Calculated properties

RPBE//rev-vdW-DF2 predicts that the elementary step IrCl(CO)3* + Si* → Ir(CO)3* + SiCl* on Ir(111) has an ETS − EIS, with the reactants adsorbed separately as the initial state of 0.34 eV.
rev-vdW-DF2 predicts that the reaction WO2Cl2* + SiH3* → WO2Cl* + SiH3Cl* on W(110) (remark: this method missed its lab check; a pose with a barely broken bond is lower) has an ETS − EIS, with the reactants adsorbed separately as the initial state of 1.12 eV.
r2SCAN+rVV10//rev-vdW-DF2 predicts that the surface reaction Me-amd(ads) + HCOOH(ads) → HMe-amd(ads) + HCOO(ads) on Ru(0001) (HMe-amd: N,N'-dimethylacetamidine, Me-amd: N,N'-dimethylacetamidinate) (remark: the same calculation in rev-vdW-DF2 missed its lab check) has an ETS − EIS, with the reactants adsorbed separately as the initial state of 0.08 eV.
r2SCAN+rVV10//rev-vdW-DF2 predicts that the elementary step CH3C(O)CHC(CH2)O* + O* → CH2C(O)CHC(CH2)O* + OH* on Mo(321) (remark: the same calculation in rev-vdW-DF2 missed its lab check) has an ETS − EIS, with the reactants adsorbed separately as the initial state of 1.49 eV.
RPBE//rev-vdW-DF2 predicts that the reaction Rh(EtCp)(chd)* + O* → Rh(cyclo[C(CHCH3)CHCHCHCH])(chd)* + OH* on Rh(111) (chd: 1,3-cyclohexadiene) has an ETS − EIS, with the reactants adsorbed separately as the initial state of 1.09 eV.
r2SCAN+rVV10//rev-vdW-DF2 gives the reaction Al(N(CH3)2)2* + RhCl(CO)2* → Al(N(CH3)2)2Cl* + Rh(CO)2* on Al/Rh-terminated RhAl(110) (remark: the same calculation in rev-vdW-DF2 missed its lab check) an ETS − EIS, with the reactants adsorbed separately as the initial state of 0.07 eV.
rev-vdW-DF2 gives the reaction CH2NCH* + O* → CH2NC* + OH* on Cu(111) (remark: this method missed its lab check) an ETS − EIS, with the reactants adsorbed separately as the initial state of 0.64 eV.
rev-vdW-DF2 gives the reaction Ti(CH3)Cl3* + AlCl2* → Ti(CH3)Cl2* + AlCl3* on Al-terminated γ-TiAl(110) (remark: this method missed its lab check) an ETS − EIS, with the reactants adsorbed separately as the initial state of 0.38 eV.
RPBE//rev-vdW-DF2 gives the reaction NH2* + O* → NH* + OH* on the Al/Sc-terminated Al3Sc(111) surface an ETS − EIS, with the reactants adsorbed separately as the initial state of 1.09 eV.
rev-vdW-DF2 predicts that the reaction SiN(CH3)2* + H* → HN(CH3)2* + Si* on Si-terminated MnP-type RhSi(011) (axes b < a < c) (remark: this method missed its lab check; only an estimate, as no saddle converged) has an ETS − EIS, with the reactants adsorbed separately as the initial state of 0.77 eV.
optB88-vdW//rev-vdW-DF2 gives the reaction H2* + F* → HF* + H* on Ru/Si-terminated CsCl-type RuSi(110) (remark: the same calculation in rev-vdW-DF2 missed its lab check) an ETS − EIS, with the reactants adsorbed separately as the initial state of 1.06 eV.
RPBE//rev-vdW-DF2 predicts that the reaction Pt(CH2CHCH2)2* + H* → Pt(CH2CHCH2)* + CH3CHCH2* on Si-terminated PtSi(011) (axes b < a < c) (remark: the saddle is only one stage's, and another may be higher; DFT didn't follow the whole path) has an ETS − EIS, with the reactants adsorbed separately as the initial state of 1.94 eV.
optB88-vdW//rev-vdW-DF2 predicts that the reaction NbH3Cp2* + H* → NbH3(Cp)* + CpH* on Si-terminated NbSi2(10-12) (remark: the same calculation in rev-vdW-DF2 missed its lab check; the saddle is only one stage's, and another may be higher; the barrier may be far too high, as the path may not begin at the reactant's lowest pose; DFT didn't follow the whole path) has an ETS − EIS, with the reactants adsorbed separately as the initial state of 1.45 eV.
r2SCAN+rVV10//rev-vdW-DF2 predicts that the reaction NH* + O* → OH* + N* on Ni/Si-terminated NiSi(111) (remark: the same calculation in rev-vdW-DF2 missed its lab check; a much lower path may exist) has an ETS − EIS, with the reactants adsorbed separately as the initial state of 1.38 eV.
r2SCAN+rVV10//rev-vdW-DF2 predicts that the reaction TiCpCl3* + Al* → TiCpCl2* + AlCl* on Al-terminated Al3Ti(110) (remark: the same calculation in rev-vdW-DF2 missed its lab check; may include the slab's own magnetism; a lower path, on which other bonds change too, may exist; a lower minimum lies just before the saddle) has an ETS − EIS, with the reactants adsorbed separately as the initial state of 0.56 eV.
rev-vdW-DF2 predicts that the reaction Ir(EtCp)* + H* → Ir* + EtCpH* on Si-terminated IrSi(011) (axes b < a < c) (EtCpH: 1-ethylcyclopentadiene) (remark: this method missed its lab check; the saddle is only one stage's, and another may be higher; a much lower path may exist; DFT didn't follow the whole path) has an ETS − EIS, with the reactants adsorbed separately as the initial state of 2.48 eV.
rev-vdW-DF2 predicts that the reaction Ru(acac)2* + H* → Ru(acac)* + Hacac* on Al-terminated RuAl(100) (Hacac: acetylacetone (enol), acac: acetylacetonate) (remark: this method missed its lab check; only an estimate, as no saddle converged) has an ETS − EIS, with the reactants adsorbed separately as the initial state of 2.32 eV.
r2SCAN+rVV10//rev-vdW-DF2 predicts that the reaction Co(acac)* + H* → Co* + Hacac* on Si-terminated CoSi2(111) (Hacac: acetylacetone (enol), acac: acetylacetonate) (remark: the same calculation in rev-vdW-DF2 missed its lab check) has an ETS − EIS, with the reactants adsorbed separately as the initial state of 1.01 eV.
rev-vdW-DF2 predicts that the elementary step MoOCl4* + SiI3* → MoOCl3* + SiClI3* on Si-terminated tetragonal MoSi2(112) (remark: this method missed its lab check; the surface itself rearranges; a much lower path may exist) has an ETS − EIS, with the reactants adsorbed separately as the initial state of 1.59 eV.